{"formula": "wurtzite gallium nitride", "case": "iron in an interstitial position (Fe_i), charge +1, spin 3/2, about C3v symmetry, nucleus: Ga with 4 N at 1.94 to 1.95 Å, 3.83 Å from the atom with the most spin, mean of 3 alike", "xc": "r²SCAN on HSE06 geometries", "remark": "the isotropic part lacks core polarization; in a test radical the isotropic part was over 25% off the all-electron value", "A_iso(⁶⁹Ga) [MHz]": -0.92, "anisotropic part (A∥ − a_iso)/2 of the ⁶⁹Ga hyperfine interaction [MHz]": 0.35}
{"formula": "a-InGaZnO4 cooled at a rate of 3 × 10¹² K/s", "case": "In atom (neighbours O at 2.13, 2.24, 2.25, 2.33 and 2.35 Å; H at 1.85 Å; nearest metal Ga at 3.10 Å; 1.85 Å from the defect) at an O vacancy holding one H (charge +1; as H on metal; the missing O was bonded to 3 In; nearest metals In at 1.9 Å, In at 2.2 Å, In at 2.3 Å, Ga at 2.9 Å and Ga at 3.5 Å)", "xc": "LAK ΔSCF on r²SCAN geometries", "remark": "not checked against measurements; a learned potential made the glass; without the cell's charged background, about 0.2 eV higher per unit of positive charge", "EB(In 3d) − ⟨EB(In 3d, defect-free film)⟩ [eV]": 0.31}
{"formula": "tungsten", "sg": "Im-3m", "case": "interstitial phosphorus (P_i) diffusion, under 1 bar each of PH3 and H2, as if the solution stayed dilute and no compound formed", "xc": "PBEsol + harmonic transition-state theory on rescaled r²SCAN geometries and vibrations", "remark": "not checked against measurements; the barrier differs much at the rougher settings that chose the path", "log10 P (permeability in atoms/m/s, T = 100 °C)": -55.9, "log10 P (permeability in atoms/m/s, T = 400 °C)": -21.1, "log10 P (permeability in atoms/m/s, T = 800 °C)": -4.8}
{"formula": "disilicon dinitride oxide", "sg": "Cmc21", "case": "nitrogen–silicon divacancy (V_N–V_Si), charge +1, spin 1, about C1 symmetry, nucleus: Si with 2 O at 1.63 to 1.64 Å and 2 N at 1.72 to 1.93 Å, part of the defect, 3.31 Å from the atom with the most spin", "xc": "PBEsol on HSE06 geometries", "remark": "the isotropic part lacks core polarization", "Si-29 contact hyperfine constant [MHz]": -9.11, "anisotropic ²⁹Si hyperfine constant b (A∥ = a + 2b) [MHz]": -1.57}
{"formula": "gas-phase DEA reaction NiHI + e⁻ → NiH + I⁻", "xc": "CCSD(T)//ωB97X-D3(BJ)", "remark": "not checked against measurements", "thermochemical onset at 0 K [eV]": -0.80}
{"formula": "amorphous GaZnO_x (Ga/Zn = 1/5)", "case": "O atom (bonded to 2 Ga and 2 Zn; 3.08 Å from the defect) at an O vacancy holding one H (charge +1; as H on metal; the missing O was bonded to 1 Ga and 3 Zn; nearest metals Zn at 1.5 Å, Zn at 2.1 Å, Zn at 2.1 Å, Ga at 2.4 Å and Zn at 3.4 Å)", "xc": "r2SCAN", "remark": "not checked against measurements; a learned potential made the glass; without the cell's charged background, about 0.2 eV higher per unit of positive charge; with the core hole its sign may differ", "O 1s BE shift (initial state only) vs. mean O BE of the defect-free film [eV]": 0.67, "O 1s binding energy shift in the initial-state approximation, relative to the same atom without the defect [eV]": -0.10}
{"formula": "ferroelectric lithium tantalate", "case": "molybdenum in an interstitial position (Mo_i)", "xc": "r2SCAN", "Bader charge on Mo for defect charge state q = 0 [e]": 1.14}
{"formula": "hydroxylated monoclinic HfO2(-111) with 2.3 terminal and 2.3 bridging OH/nm²", "case": "reaction O-H* + HfCp(NMe2)3 → O-Hf(C5H5)(NMe2)2* + HNMe2 (first ligand exchange), 1.31 nm² cell", "xc": "rev-vdW-DF2//r²SCAN+rVV10", "remark": "r2SCAN+rVV10 missed its lab check on barriers; a barrierless path may exist; a higher saddle may lie on the way; a lower path may exist", "Ea (relative to the adsorbed state) [eV]": 0.03, "ΔE‡ measured from the infinitely separated reactants [eV]": -0.70}
{"formula": "gas-phase reaction HfCp(OiPr)3 → HfCpH(OiPr)2 + Me2CO", "xc": "PBE0-D3(BJ)", "magnitude of the imaginary vibrational frequency at the first-order saddle point [cm-1]": 101, "r‡(C···H), breaking [Å]": 2.177, "r‡(Hf···O), breaking [Å]": 2.532, "interatomic distance between hafnium and hydrogen in the transition state, for the bond that forms [Å]": 1.887}
{"formula": "Si(100)-(2×1):H with one H on each dimer atom", "case": "etch step (*Si)2(*SiH)SiH + F(g) → (*Si)2(*SiH)Si• + HF(g) (F• taking H), 1.18 nm² cell", "xc": "rev-vdW-DF2//r²SCAN+rVV10", "remark": "not checked against measurements", "net reaction energy including product desorption, relative to the separated reactants [eV]": -2.74, "ΔE_rxn (separated reactants → adsorbed products, before desorption) [eV]": -2.89, "desorption energy of the volatile product [eV]": 0.15}
{"formula": "wurtzite Al0.75Sc0.25N with Si on 6.25% of the cation sites and compensating vacancies on 2.08% of the cation sites", "case": "(0001) film at 0% biaxial strain, one quasi-random Al32Sc12Si3N48 cell, single domain", "xc": "r²SCAN+rVV10", "remark": "this method missed its lab check", "piezoelectric strain coefficient d33,f of a clamped thin film, normal to the film plane [pm/V]": 9.25}
{"formula": "t-HfO2 (space group P42/nmc) with uncompensated vacancies on 1.56% of the O sublattice", "case": "clamped to the polar phase's (111) plane at 0% biaxial strain, in its own lowest orientation, Hf32O63 cell", "xc": "r2SCAN", "remark": "the same calculation in r2SCAN+rVV10 missed its lab check", "energy relative to the polar orthorhombic Pca2_1 film [meV per formula unit]": 79.4}
{"formula": "wurtzite-structure AlN containing 12.5 at.% beryllium and 12.5 at.% hafnium relative to total cations", "case": "stress-free, one quasi-random Al36Be6Hf6N48 cell, single domain", "xc": "LDA", "remark": "not checked against measurements", "second-order elastic constant C11 [GPa]": 342, "second-order elastic constant C12 [GPa]": 150, "second-order elastic constant C13 [GPa]": 133, "second-order elastic constant C33 [GPa]": 274, "second-order elastic constant C44 [GPa]": 108}
{"formula": "Ni2Al3", "sg": "P-3m1", "case": "Ni–Al vacancy pair", "xc": "r2SCAN", "remark": "not checked against measurements", "pairing energy (Al vacancy and Ni vacancy, positive means attraction) [eV]": 0.70}
{"formula": "dissociation of adsorbed cyclo[CH2CH2CH2CHCH] into cyclo[CH2CH2CHCHCH]* and H* on Ru(0001)", "xc": "rev-vdW-DF2", "remark": "this method missed its lab check", "forward activation barrier from the adsorbed reactant [eV]": 0.23, "transition-state energy referenced to the vapor-phase reactant [eV]": -1.31}
{"formula": "amorphous Al2O3 bearing 7.2 OH groups per square nanometer", "case": "F atom (bonded to Mo, and to Al of the surface) of intact adsorbed MoF6, coverage 0.90 per nm²", "xc": "HSE06 ΔSCF on r²SCAN+rVV10 geometries", "remark": "not checked against measurements; one small patch, and a learned potential made the glass; the surface is metastable, as it has a lower form; includes a rearrangement of the slab; at best metastable, as a reacted form is lower; a bond of the surface opens", "F 1s binding energy minus that of F bonded to Mo in gaseous MoF6 [eV]": -2.82}
{"formula": "4H-silicon carbide", "case": "native carbon interstitial (C_i), 4H polytype, charge -1, spin 1/2, about Cs symmetry, nucleus: C with 4 Si at 1.86 to 1.89 Å, 2.79 Å from the atom with the most spin, mean of 2 alike", "xc": "DD-PBE0 on HSE06 geometries", "¹³C isotropic hyperfine parameter a_iso [MHz]": 15.8, "axial component b of the carbon-13 hyperfine tensor (A∥ = a + 2b) [MHz]": 2.50, "N↑ − N↓ in the atom's Voronoi cell [electrons]": 0.024}
{"formula": "thermal atomic layer deposition of Al3Ti from TiF4, followed by Al(CH3)2Cl and then H2, on the Al-terminated Al3Ti(110) surface", "case": "doses: 10 Pa for 2 s then 100 Pa for 10 s then 100 Pa for 10 s, with 5 s purges", "xc": "a mean-field microkinetic model on r²SCAN+rVV10//rev-vdW-DF2 (worse than guessing on published processes)", "remark": "this model missed its lab check; saturation is unsure, as dense layers rebuild the surface; self-limited growth, off the film's composition, with solid TiC favoured", "net growth per cycle (GPC) of Al at 200 °C [atoms/nm²]": 1.4, "net growth per cycle (GPC) of Ti at 200 °C [atoms/nm²]": 0.75}
{"formula": "gas-phase dissociative ionization e⁻ + pyrrolidine → NC4H8⁺ (rearranged) + H + 2 e⁻", "xc": "CCSD(T)//ωB97X-D3(BJ)", "thermochemical onset at 0 K [eV]": 9.09}
{"formula": "single Au adatom on α-cristobalite SiO2(101) with 4.9 F per nm²", "case": "unreacted with the surface", "xc": "HSE06+D3(BJ)//r²SCAN+rVV10", "remark": "the same calculation in r2SCAN+rVV10 missed its lab check", "energy gain on adsorption of an isolated atom, E(slab) + E(free atom) − E(adatom/slab) [eV]": 0.25}
{"formula": "elementary step Ni(cyclo[C(CHCH3)CHCHCHCH])* → Ni* + cyclo[C(CHCH3)CHCHCHCH]* over NiSi2(111) with Si termination", "xc": "RPBE//rev-vdW-DF2", "remark": "this method puts whole depositions too far uphill; a bond is so stretched that an adsorbate may be little more than its pieces", "reaction energy with each species adsorbed separately [eV]": 0.02}
{"formula": "ScF3(100) at its fivefold site", "case": "reaction Sc* + 3 F* + Zn(C2H5)2(g) → Sc vacancy + ScF2(C2H5)(g) + ZnF(C2H5)(g) at a top Sc atom (originally bonded to 5 F), 1.62 nm² cell", "xc": "rev-vdW-DF2//r²SCAN+rVV10", "remark": "r2SCAN+rVV10 missed its lab check on which materials etch; the vacancy's form may be peculiar to r2SCAN+rVV10", "overall reaction energy per removed atom [eV]": 6.30}
{"formula": "Ti7P4", "sg": "C2/m", "xc": "r²SCAN+rVV10//rev-vdW-DF2", "remark": "not checked against measurements", "heat of formation at 298 K from solid titanium and black phosphorus, with harmonic phonons [eV per atom]": -1.257}
{"formula": "gas-phase reaction Hf(NHMe)(NMe2)3 → Hf(NMe2)3 + NHMe", "xc": "CCSD(T)//PBE0-D3(BJ)", "remark": "not checked against measurements", "bond dissociation enthalpy at 298 K [kJ/mol]": 414.0}